DFT results

tetragonal Fe3Co2Ni in P4/mmm, No. 123 (+3% uniaxial strain parallel to [001]) was studied in PW91, where its net magnetic moment μ equals 2.02 Bohr magnetons per atom.
Within DFT-r2SCAN, tetragonal TaRuCoAl in P4mm, No. 99 is found to have a heat of formation of -0.48 eV per atom.